crystal, space group, system, method, remark, result
tetragonal PbTe3 (lead telluride), #129, "(100) surface plane, thickness t = 11.2 Å", DFT (r2SCAN), -, "near-Fermi-level density of states (DOS, window half-width ≈ 0.2 eV) 0.301 states/eV per atom"
monoclinic intermetallic Ti2WCu4Al, #11, "(100) surface plane, thickness t = 11.6 Å", hybrid DFT (HSE06), -, "near-Fermi-level density of states (DOS, window half-width ≈ 0.2 eV) 0.508 states/eV per atom"
PdNi2Sn4, C2/m, "(001) surface, 15.2 Å film", DFT (PBEsol), -, "near-Fermi-level density of states (DOS, window half-width ≈ 0.2 eV) 0.567 states/eV per atom"
hexagonal TiNb2C (titanium niobium carbide), #194, "(10-10) surface plane, thickness t = 13.3 Å", hybrid DFT (HSE06), -, "near-Fermi-level density of states (DOS, window half-width ≈ 0.2 eV) 0.659 states/eV per atom"
hexagonal Hf6GaSb2 (hafnium gallium antimonide), #189, "(10-10) surface plane, thickness t = 19.4 Å", r2SCAN-L, -, "near-Fermi-level density of states (DOS, window half-width ≈ 0.2 eV) 0.708 states/eV per atom"
PtFeO2, -, "(11-20) film, about 8 Å thick (on the ordered crystal's own axes), with Cr for the outermost Fe", BEEF-vdW, -, "near-Fermi-level density of states (DOS, window half-width ≈ 0.2 eV) 0.714 states/eV per atom; spin polarization around the Fermi energy -37.17 %; largest atomic spin magnetic moment 2.613 μ_B"
orthorhombic intermetallic Y4ZnGa3, #44, -, hybrid DFT (HSE06), -, "near-Fermi-level density of states (DOS, window half-width ≈ 0.2 eV) 0.583 states/eV per atom"
tetragonal LaRhAsF, #129, "(101) surface plane, thickness t = 10.9 Å", rVV10, -, "near-Fermi-level density of states (DOS, window half-width ≈ 0.2 eV) 0.365 states/eV per atom"
monoclinic NbWTe4 (niobium tungsten telluride), #8, -, r2SCAN+rVV10, -, "near-Fermi-level density of states (DOS, window half-width ≈ 0.2 eV) 0.467 states/eV per atom"
tetragonal intermetallic Hf2Au3, #129, "(001) surface plane, thickness t = 14.9 Å", hybrid DFT (HSE06), -, "near-Fermi-level density of states (DOS, window half-width ≈ 0.2 eV) 0.799 states/eV per atom"
PtCuZn3, C2/c, "(001) surface, 8.7 Å film", AM05, doubtful, "near-Fermi-level density of states (DOS, window half-width ≈ 0.2 eV) 0.352 states/eV per atom"
orthorhombic MoPd2Ge3 (molybdenum palladium germanide), #26, "(010) surface plane, thickness t = 9.3 Å", DFT (PBEsol), -, "near-Fermi-level density of states (DOS, window half-width ≈ 0.2 eV) 0.635 states/eV per atom"